r2SCAN, intrinsic part, bands filled at 300 K predicts that Pd2NbAl (space group Fm-3m) has a spin Hall conductivity (r2SCAN) of 163 ħ/e S/cm and a r²SCAN intrinsic SHC for a spin current polarized along its flow direction of 0 ħ/e S/cm. r2SCAN, intrinsic part, bands filled at 300 K gives In2CuAsTe2 (space group I-4m2, #119) a spin Hall conductivity (r2SCAN) of 3 ħ/e S/cm and a r²SCAN intrinsic SHC for a spin current polarized along its flow direction of 5 ħ/e S/cm. r2SCAN, intrinsic part, bands filled at 300 K gives TaHf4ScGe4 (space group Pm, #6) a spin Hall conductivity (r2SCAN) of -386 ħ/e S/cm and a r²SCAN intrinsic SHC for a spin current polarized along its flow direction of 290 ħ/e S/cm. r2SCAN, intrinsic part, bands filled at 300 K predicts that Cu3Ca2 (space group Cmce, #64) has a spin Hall conductivity (r2SCAN) of 140 ħ/e S/cm and a r²SCAN intrinsic SHC for a spin current polarized along its flow direction of 92 ħ/e S/cm.